DFT results

When TaNb3Fe12 [Im-3m] is calculated with GGA-PBEsol, the enthalpy of mixing ΔH_mix from the Pm-3m end members NbFe3 and TaFe3 is 0.261 meV per atom.